Simulation summary

Compound; Space group; System; Functional; Remark; Static dielectric constant ε_0
O1-NiO2; P-3m1, no. 164; -1% biaxial strain in the (0001) plane; PBE+D3(BJ); doubtful; 15.0
MgZnO2; P3m1; +3% biaxial strain in the (0001) plane; PBEsol; -; 8.4